First-principles data

| Compound | Space group | System | lab value | Method | Remark | E_surf [J/m²] |
|---|---|---|---|---|---|---|
| TaRhSi | Pnma, no. 62 | (112) face | - | DFT (r2SCAN) | - | 2.47 |
| Bi3Al5O12 | Ia-3d | (100) surface | - | DFT (r2SCAN) | may be polar | 1.82 |
| Zr2Au | I4/mmm | (105) surface | - | DFT (r2SCAN) | - | 1.68 |
| NaErF4 (sodium erbium fluoride) | I4_1/amd, no. 141 | (101) face | - | DFT (r2SCAN) | - | 0.56 |
| KHC5O4S2 | P2_1/c, no. 14 | (011) face | - | DFT (r2SCAN) | - | 0.14 |
| LiCuIn4 | I4/mcm, no. 140 | (103) face | - | DFT (r2SCAN) | - | 0.55 |
| CdIn4P4Se | R3m | (11-20) surface | - | r2SCAN+rVV10 | - | 0.77 |
| Ag8Cd3ZrGe4Te12Se4 | Cm, no. 8 | (010) face | - | r2SCAN+rVV10 | - | 0.34 |
| In4BiTe2 | I41/amd | (111) surface | - | r2SCAN+rVV10 | - | 0.37 |
| Ca3Ga2Ge4O14 (calcium gallogermanate) | C2, no. 5 | (311) face | - | DFT (r2SCAN) | - | 1.08 |
| Fe5Ge | P-3m1, no. 164 | (10-12) face | - | DFT (r2SCAN) | - | 2.16 |
| α-diplatinum silicide | - | (001) face | - | r2SCAN+rVV10 | - | 1.85 |
| RhTe7Se32 | P1, no. 1 | (101) face | - | r2SCAN+rVV10 | perhaps lowered by a distortion | 0.21 |
| LaTiGe3 | P6_3/mmc, no. 194 | (10-10) face | - | DFT (r2SCAN) | - | 1.15 |
| CaSnTeO6 | P312, no. 149 | (10-11) face | - | DFT (r2SCAN) | may be polar | 1.18 |
| Ag2GeO3 | P212121 | (001) surface | - | DFT (r2SCAN) | - | 0.76 |
| Sr2NiWO6 (strontium nickel tungstate) | I4/m, no. 87 | (101) face | - | r2SCAN+U+rVV10 | - | 1.44 |
| CuBC4N4 | P-43m | (110) surface | - | r2SCAN+rVV10 | - | 0.36 |
| Gd5Y3O12 | I2_12_12_1, no. 24 | (101) face | - | DFT (r2SCAN) | - | 1.28 |
| 8H-SiC | P63mc | (0001) surface | SiC (hexagonal, P63mc): mean surface energy 3 J/m² | r2SCAN+rVV10 | may be polar | 4.47 |
| Zr3Si | P4_2/n, no. 86 | (130) face | - | DFT (r2SCAN) | - | 1.99 |
| Ti9C2N4 | P-3c1, no. 165 | (10-12) face | - | DFT (r2SCAN) | - | 2.26 |
| CaS2O7 (calcium pyrosulfate) | P2_1/c, no. 14 | (12-1) face | - | DFT (r2SCAN) | - | 0.28 |
| K2C2O4 (potassium oxalate) | Pbam, no. 55 | (001) face | - | r2SCAN+rVV10 | - | 0.47 |
| SnC6P2H18Cl4 | P2_1/c, no. 14 | (102) face | - | r2SCAN+rVV10 | - | 0.15 |
| Gd2O2Te (gadolinium oxytelluride) | I4/mmm, no. 139 | (001) face | - | DFT (r2SCAN) | - | 0.72 |
| InMo6S8 Chevrel phase | - | (11-20) face | - | DFT (r2SCAN) | - | 0.50 |
| CaCrTi(PO4)3 | R3c, no. 161 | (10-14) face | - | r2SCAN+U | - | 0.84 |
| wurtzite-stannite Ag2HgSnSe4 | - | (010) face | - | DFT (PBEsol) | - | 0.15 |
| Pb5Zr2Ti3O15 (PZT 40/60) | Cm, no. 8 | (113) face | - | DFT (r2SCAN) | - | 1.02 |
| BiScS2 | P2_1/m, no. 11 | (101) face | - | r2SCAN+rVV10 | - | 0.55 |
| La2Pd4Zn5 | Fmmm | (010) surface | - | RPBE | - | 0.85 |